Computed values

Formula	Symmetry	Case	Theory	Remark	Energy of formation [eV per atom]	expt.
TiPI	P3m1, no. 156	-	PBE+D3(BJ)	-	-0.72	-
Zn4SnCdMg2O8	P1, no. 1	-	PBE+D3	-	-1.67	-
FeHfGe	P-62m, no. 189	-	DFT-PBE	doubtful: it includes the strain energy of another functional's geometry	-0.52	-
orthorhombic NiGe	Pnma	-	DFT-r2SCAN	doubtful: it includes the strain energy of another functional's geometry	-0.26	-
CsAlS2	C2/c	-	SCAN	doubtful: it includes the strain energy of another functional's geometry	-1.60	-
Ba4F4BrClI2	I4mm, no. 107	-	DFT-r2SCAN	-	-3.41	-
PdPt3Ge2Si2	Pm	-	DFT-PBE	doubtful: it includes the strain energy of another functional's geometry	-0.50	-
zincblende AlP	F-43m, no. 216	-	DFT-r2SCAN	doubtful: it includes the strain energy of another functional's geometry	-0.75	formation enthalpy -164.4 kJ/mol (cubic, 298 K)
3R-TaS2	-	-	PBE+D3(BJ)	-	-1.17	TaS2 (phase not stated): formation enthalpy -84.6 kcal/mol (298 K)
In3AlP2As2	Fmm2, no. 42	-	PET-OMAD-S+D3(BJ) (machine-learned potential)	-	-0.21	-
TaPbS2	P63/mmc	-	MACE-MPA-0 (machine-learned potential)	-	-0.89	-
Ta2WNbS6Se2	Pm, no. 6	-	DFT-r2SCAN	doubtful: it includes the strain energy of another functional's geometry	-1.03	-
GaInS2	R3m, no. 160	sheet, 1 layer	SCAN	doubtful: it includes the strain energy of another functional's geometry	-0.70	-
BiSbTe3	R3m, no. 160	-	PBEsol+D3(BJ)	doubtful: it includes the strain energy of another functional's geometry	-0.17	-
double perovskite ReBa2LiO6	-	-	DFT-PBEsol	-	-2.41	-
In2NAs	Pmn21	-	DFT-PBE	-	0.10	-